LiHg2InS4 (I-4, no. 82)
functional: MACE-MPA-0 (machine-learned potential)
shear modulus (Hill average): 16.64 GPa
Young's modulus (Hill average): 43.90 GPa
elastic constant C11: 50.19 GPa
elastic constant C12: 36.05 GPa
elastic constant C13: 34.45 GPa
elastic constant C33: 53.58 GPa

D022 niobium trialuminide
functional: PET-OMat-S (machine-learned potential)
volume: 16.0 Å³ per atom

Po3AsP (P2/m, no. 10), 1 + 1 superlattice
functional: r²SCAN+D3(BJ)
mean distance from P to its 6 nearest neighbours: 2.920 Å
mean distance from As to its 6 nearest neighbours: 2.972 Å

BaCaO4 (Cmme, no. 67), 2 + 2 superlattice
functional: GGA-PBEsol
electron effective mass: 0.67 electron masses

ZrPdCuIn (P42/mmc)
functional: MACE-MPA-0 (machine-learned potential)
bulk modulus: 124 GPa

ZrPt2Ga (P63/mmc, no. 194)
functional: HSE06 hybrid DFT
remark: doubtful: it includes the strain energy of another functional's geometry
formation energy: -1.20 eV per atom

Nb6GeSb (Pm-3, no. 200), 1 + 1 superlattice
functional: vdW-DF-cx
density of states within about 0.4 eV of the Fermi level: 1.036 states/eV per atom

Ru2P2SeS (P-1, no. 2), 4 + 4 superlattice
functional: SevenNet-l3i5 (machine-learned potential)
shear modulus (Hill average): 63.22 GPa
Young's modulus (Hill average): 166.3 GPa
Poisson's ratio (Hill average): 0.316
longitudinal speed of sound in a polycrystal: 6.004 km/s
transverse speed of sound in a polycrystal: 3.117 km/s
elastic Debye temperature: 412.6 K

Ag2AlGaS4 (P2221, no. 17), 2 + 2 superlattice
functional: SCAN
calculated band gap: 1.91 eV

MoWIrPt5 (Amm2, no. 38), 1 + 1 superlattice
functional: GGA-PBEsol
volume: 14.9 Å³ per atom

KNaCu2Te2 (P-3m1)
functional: r2SCAN meta-GGA
electron effective mass: 0.14 electron masses

Zr8NiPtAl2 (P422, no. 89)
functional: r2SCAN meta-GGA
volume: 20.2 Å³ per atom